crystal, symmetry, method, result
YRu2, Fd-3m, r2SCAN+SOC, spin contribution to the magnetization 0.09 T
AgPtAsS2, Cmc21, DFT (r2SCAN), n(As 4p) per atom summed over filled states 3.2; occupied As 4p band center relative to the valence band maximum -4.84 eV; n(S 3p) per atom summed over filled states 4.6; occupied S 3p band center relative to the valence band maximum -3.74 eV
Ba1 Cs2 O12 P4, "I-4, #82", DFT (r2SCAN), E(VB) − E(VB−1) 0.00 eV
Cd2 Li1 Rh1, "Fm-3m, #225", DFT (r2SCAN), enthalpy of formation -0.29 eV/atom
Ca4 Cu2 Ga3, "C2/m, #12", DFT (r2SCAN), "plasma energy ħω_p 3.43 eV; vF,rms 4.61 ×10⁵ m/s; bulk resistivity × electron mean free path 21.5 ×10⁻¹⁶ Ω m²; lowest free-carrier plasma energy 2.88 eV; largest principal plasma frequency 4.14 eV; best-axis ρλ 16.7 ×10⁻¹⁶ Ω m²"
Cl1 H4 Tl1, "C2/m, #12", r2SCAN+rVV10 shifted to the HSE06 gap, direct absorption edge (α = 1 μm⁻¹) 3.84 eV; calculated optical absorption onset relative to Eg 0.05 eV; direct absorption edge (α = 10 μm⁻¹) 4.41 eV; direct absorption coefficient at 589 nm 0.00 per μm; maximum theoretical PV efficiency for a 0.5-micrometer-thick absorber (direct absorption only) 0.2 %
Sr4 Zn3, "R-3m, #166", DFT (r2SCAN), bare Drude plasma energy 2.51 eV; smallest eigenvalue of the unscreened plasma frequency tensor 2.32 eV; lowest bulk plasmon energy 9.27 eV; plasmonic FOM (−Re ε/Im ε) at 633 nm 0.81; solar-weighted absorptance of an optically thick sample 34 %; luminous transmittance of a 10 nm thick film 47 %
Cr1 F6 Y1, "Fm-3m, #225", r2SCAN+U, enthalpy of formation -3.73 eV/atom
Mg5 Zr1, "P-1, #2", DFT (r2SCAN), density of states at the Fermi level 0.60 per eV per atom
Pd1 Sn2 Sr2, "C2/m, #12", DFT (r2SCAN), imaginary part of the interband dielectric function at 3 eV 7.5; imaginary part of the interband dielectric function at 5 eV 5.1
La2 Mg2 Sb3, "C2/m, #12", r2SCAN+rVV10, second-order elastic constant C11 87.4 GPa; second-order elastic constant C12 30.5 GPa; second-order elastic constant C13 33.5 GPa; second-order elastic constant C22 95.0 GPa; second-order elastic constant C23 42.2 GPa; second-order elastic constant C33 76.4 GPa
C10H16N4O9Pb, "P-1, #2", r2SCAN+rVV10, shortest Pb–O distance 2.60 Å
Co3 Ge1 Si2, "P6/mmm, #191", DFT (r2SCAN), average Bader volume of Co 11.3 Å³; average Bader volume of Ge 16.3 Å³; average Bader volume of Si 12.6 Å³
Au1 Ge3 Pd4 Sr2, "P-4m2, #115", DFT (r2SCAN), calculated band gap 0.00 eV
Al2 In1 Sb3, "Cc, #9", r2SCAN+rVV10, conduction-band effective mass 9° off the bc-plane normal 0.18 m₀; electron effective mass me* along the b direction 0.21 m₀; electron effective mass me* at 9° from c 0.28 m₀
C9H9BrO, "P21/c, #14", r2SCAN+rVV10, shortest H–O distance 0.99 Å; shortest C–H distance 1.08 Å; nearest-neighbour spacing d(C–C) 1.39 Å; shortest C–Br distance 1.96 Å